Calculated properties

Calculations on gaseous Si(CH2SiMe3)F3⁻ (doublet, anion of: trifluoro(trimethylsilylmethyl)silane) with ωB97X-D3(BJ) (remark: the ion is at best metastable) yield a largest F-Si-F angle (at the central atom) of 165 degrees.